Within r2SCAN+rVV10, Nb2Se5Ta (P21/m) is found to have an E_f of -1.01 eV per atom.

Within r2SCAN+rVV10, CCa3Te (Pm-3m) is found to have an E_f of -0.71 eV per atom.

Within r2SCAN+rVV10, La3As4 (C2/m) is found to have an E_f of -1.54 eV per atom.

Ni7Mn23O40 (P-1) was studied in r2SCAN+U, where its E_f equals -1.87 eV per atom.

SrCdAlF7 (Pbca) was studied in r²SCAN, where its E_f equals -3.58 eV per atom.

Within r2SCAN+rVV10, Ge2O7W (P-1) is found to have an E_f of -2.02 eV per atom.

Within r²SCAN, Hf3N5Ti (Cm) is found to have an E_f of -1.84 eV per atom.

Within r2SCAN+U, ilmenite-type CuO3V (R-3) is found to have an E_f of -1.80 eV per atom.

Within r²SCAN, Ni3Pd (P63/mmc) is found to have an E_f of 0.07 eV per atom.

CrF7Mo (P-1) was studied in r2SCAN+U+rVV10, where its E_f equals -2.84 eV per atom.

Bi2Hg3P4 (P-1) was studied in r2SCAN+rVV10, where its E_f equals 0.03 eV per atom.

LiNbO3-type O3SnZn was studied in HSE, where its E_f equals -1.59 eV per atom.

Y2VTe5 (P-1) was studied in r2SCAN+rVV10, where its E_f equals -1.14 eV per atom.

Within r2SCAN+rVV10, Sn2MoO7 (P21/c) is found to have an E_f of -1.98 eV per atom.

Nb3Ru (P4/mmm) was studied in r²SCAN, where its E_f equals -0.25 eV per atom.

CO3Sr (P63/m) was studied in r²SCAN, where its E_f equals -2.35 eV per atom. Experimentally, CO3Sr (strontianite, Pnma) has a formation enthalpy of -1218 kJ/mol (298 K).

GaMn2NTa3 (Fd-3m) was studied in r²SCAN, where its E_f equals -0.59 eV per atom.

Within r²SCAN, Fe4LaSi2 (P42/mnm) is found to have an E_f of -0.26 eV per atom.

Within r²SCAN, Cu2Ga2O5 (P4/mmm) is found to have an E_f of -1.30 eV per atom.

Within r²SCAN, OScZn (P3) is found to have an E_f of -2.20 eV per atom.

BBi2Sc4 (P-3m1) was studied in r²SCAN, where its E_f equals -0.66 eV per atom.

Within r2SCAN+U, Fe2Ti6O15 (Pmm2) is found to have an E_f of -2.86 eV per atom.

Within r²SCAN, AgScIr2O6 (C2/m) is found to have an E_f of -1.54 eV per atom.

Within r2SCAN+U, MoO6Ta2 (P-31m) is found to have an E_f of -2.73 eV per atom.